| compound | case | method | remark | length of the shortest nitrogen–tantalum bond [Å] | maximum N–Ta bond length [Å] | distance from surface N to the bonded Al atom of the adsorbate [Å] |
|---|---|---|---|---|---|---|
| adsorbate-free cubic-phase TaN(100) with structural distortion | surface N atom (bonded to 5 Ta, and to Al of the adsorbate; 0.5 Å below the adsorbate-free surface's top heavy atom) beside intact adsorbed AlMe3, adsorbate coverage of 0.65 per nm² | r²SCAN+rVV10 | the thin slab distorts; the surface is metastable, as it has a lower form | 2.22 | 2.39 | 1.91 |